| compound | space group | theory | result |
|---|---|---|---|
| CuMg30FeO32 | P4/mmm | r2SCAN+U | Fe–O nearest-neighbor distance 2.01 Å; Mg–O nearest-neighbor distance 2.03 Å; Cu–O nearest-neighbor distance 2.08 Å |
| intermetallic LaSc₅Al₃ | P6₃/mcm | r2SCAN meta-GGA | bare plasma frequency ωpl 2.49 eV; rms Fermi velocity ⟨v_F²⟩^(1/2) 2.29 ×10⁵ m/s; bulk resistivity × electron mean free path 20.2 ×10⁻¹⁶ Ω m²; minimum plasma frequency 1.55 eV; maximum plasma energy ħω_p 3.72 eV; ρλ along the most favorable axis 9.75 ×10⁻¹⁶ Ω m² |
| hafnium titanium oxide (Hf₂TiO₆) | P4₂/mnm | r2SCAN shifted to the HSE06 gap | n∞ 2.14; electronic part of the relative permittivity (εel) 4.60; real refractive index (589 nm) 2.20; double refraction at long wavelengths 0.112; Δn(589 nm) 0.116; Abbe coefficient 28 |
| Ba2Pd3Cu | R-3m | r2SCAN meta-GGA | volume-normalised absorption cross-section of a small spherical particle in water over 400–700 nm 15 μm²/μm³; volume-normalised absorption cross-section of a small spherical particle in water over 700–1350 nm 6.1 μm²/μm³ |